First-principles data

Formula & Symmetry & Case & Functional & Result \\
\hline
Zn$_{2}$Hg$_{3}$Se$_{5}$ & Cm, no. 8 & ε_[100] = +2%, uniaxial & r2SCAN & atomic volume 26.8 Å3/atom \\
Cu$_{2}$Ag & Cmcm, no. 63 & shear strain of +4.5% between the [100] and [010] directions & MACE-MPA-0 (machine-learned potential) & total energy per atom referenced to zero strain 4.201 meV per atom; shear component of the stress tensor 2.118 GPa \\